First-principles data

Formula, Space group, Functional, Resistivity times mean free path along worst axis [×10⁻¹⁶ Ω m²]
AlPd3Ca2Si4, "P-4m2, tetragonal", r²SCAN, 22.1